Calculated properties

Y3BiO4Se2 in Amm2 by DFT-LDA => electron effective mass m* 0.96 mₑ
ZrPtS2Se2, ultrathin sheet, +4.5% uniaxial strain along a shortest lattice vector by DFT (PBEsol) => electron effective mass m* 0.44 mₑ
ordered SrZr0.25Ti0.75O3 in Pmmm by DFT (PBEsol) => electron effective mass m* 0.60 mₑ
ScPb2SbO6 in Fm-3m by DFT-LDA => electron effective mass m* 0.28 mₑ
PF5 in P63/mmc by GLLB-SC => electron effective mass m* 0.82 mₑ
ordered CsCuBr2.5I0.5 in Fmm2, on the lattice of Cs2Au2Br5I by DFT (PBE) => electron effective mass m* 1.01 mₑ
ordered SrHf0.5Ti0.5O3 in Pmm2 by r2SCAN meta-GGA => electron effective mass m* 1.34 mₑ
ordered Ge0.0625Si0.9375 in Amm2, +1.5% biaxial strain in the (010) plane, other dimensions held by optB88-vdW (remark: doubtful) => electron effective mass m* 0.28 mₑ
Be2Zn3Se2Te3 in R3m by DFT (PBE) => electron effective mass m* 0.13 mₑ
ordered Ge1.5Si1.5N4 in R3 by RPBE => electron effective mass m* 0.36 mₑ
ZnSnBr6, ultrathin sheet by DFT (PBE) => electron effective mass m* 1.09 mₑ
CdZnS2 in Cm, +5.4% shear strain between [100] and [010] by DFT (PBE) => electron effective mass m* 0.15 mₑ
HfSiC2 in P3m1 by AM05 => electron effective mass m* 0.81 mₑ
ordered Hf0.5Ti0.5O2 in I4_1md, +0.75% biaxial strain in the (001) plane by DFT (PBEsol) => electron effective mass m* 1.24 mₑ
ordered Zr0.25Ti0.75O2 in C222 by DFT (PBEsol) => electron effective mass m* 0.63 mₑ
Cd3Sn5O8 in Imm2 by r2SCAN meta-GGA => electron effective mass m* 1.35 mₑ